Simulation summary

otherwise hydrogen-terminated Si(001) 2x1 surface, reaction SiH2Cl* + H* → SiH2* + HCl(g) (elimination from an adsorbed fragment; the group's Cl leaves with the other site's H, and its Si atom bonds to that site) at the two atoms of one dimer (Si-SiH2Cl and Si-H), 2.36 nm² surface cell by transition-state theory on RPBE//r²SCAN+rVV10 (remark: not checked against measurements) => base-10 logarithm of the rate constant (s⁻¹) at 400 °C, with the start of the path as the reference state -4.8, base-10 logarithm of the rate constant (s⁻¹) at 600 °C, with the start of the path as the reference state -0.7, base-10 logarithm of the rate constant (s⁻¹) at 800 °C, with the start of the path as the reference state 1.9, base-10 logarithm of the rate constant (s⁻¹) at 1000 °C, with the start of the path as the reference state 3.6
amorphous SiO2 with an OH coverage of 4.1 nm⁻², etch step (*O)SiF3 + HF(g) + H2O(g) → *OH + H2O(g) + SiF4(g) (HF breaking the last Si-O back bond, with H2O as the proton's relay; once the site has reacted with 2 HF), Si site, starting bonds (Å): F 1.57, F 1.57, F 1.57, O 1.59, cell 1.45 nm² by transition-state theory on HSE06-D3(BJ)//r²SCAN+rVV10 (remark: r2SCAN+rVV10 missed its lab check on barriers; one patch of a glass that a learned potential made; one site of one small amorphous model; the products lie above the transition state; the surface is metastable, as it has a lower form) => log10(k/s⁻¹) from the adsorbed state at 25 °C 2.3, log10(k/s⁻¹) from the adsorbed state at 250 °C 6.8, log10(k/s⁻¹) from the adsorbed state at 600 °C 9.3